With PET-OMat-S (machine-learned potential), we obtain for Pb3Sn2Se5 [I4/mmm] an energy of formation of -0.51 eV per atom.